Computed values

In5PAs4 (Imm2) | DFT-PBEsol | elastic Debye temperature 248.9 K